When Ag2AsCs3KSb (space group Pm, no. 6) is calculated with HSE06, the computed energy band gap is 1.6 eV.
When the (001) surface of ScBiO4 (space group P2/c) (5.3 Å film) is calculated with r2SCAN, the computed energy band gap is 1.2 eV.
When Ti3RhIr8 (space group P2/m) is calculated with HSE06, the computed energy band gap is 0.0 eV.
When Fe2AlSi (space group P4/mmm) is calculated with r2SCAN, the computed energy band gap is 0.0 eV.
When Ca2Ga6Zn(110) surface (space group C2/m, no. 12) (10.1-Å-thick slab) is calculated with HISS, the computed energy band gap is 0.0 eV.
We ran HSE06 on the (100) surface of Ag2Zn3Ga2 (space group C2/m) (13.0 Å film) and found that its computed energy band gap is 0.0 eV.
We ran PBEsol on AuC2Cr4Ge (space group P-6m2, no. 187) and found that its computed energy band gap is 0.0 eV.
When cubic AlSb is calculated with r2SCAN, the computed energy band gap is 1.5 eV. In experiments on it, the band gap is 1.58 eV (sphalerite, 300 K, indirect).
We ran HSE03 on CuGe2SrZn(100) surface (space group P4/nmm, no. 129) (4.3-Å-thick slab) and found that its computed energy band gap is 0.0 eV.
We ran evGW0@r2SCAN on La4O10PbSn (space group P2/m, no. 10) and found that its computed energy band gap is 2.6 eV.
When Pt2S3Se (space group P-3m1, no. 164) is calculated with HSE06+D3(BJ), the computed energy band gap is 0.8 eV.
When Cl5Cs2In (space group I4mm, no. 107) is calculated with PBE0, the computed energy band gap is 5.8 eV.